Simulation summary

β-Ga2O3 (C2/m) with Ti on 1.67% of the Ga sites (6.3×10²⁰ cm⁻³), periodic array of neutral dopants, site beside 6 O, at the undoped r2SCAN lattice, no spin-orbit coupling by LAK on r²SCAN geometries (remark: not checked against measurements; dopant states pin the Fermi level, so the carrier count is an estimate) → mean energy of the second-lowest minority-spin Ti d level in the conduction band (above the valence band edge) 6.02 eV, bottom of the second-lowest minority-spin Ti d level in the conduction band (above the valence band edge) 5.94 eV, top of the second-lowest minority-spin Ti d level in the conduction band (above the valence band edge) 6.10 eV, filling of the second-lowest minority-spin Ti d level in the conduction band 0.0 %, share on Ti of the second-lowest minority-spin Ti d level in the conduction band 62 %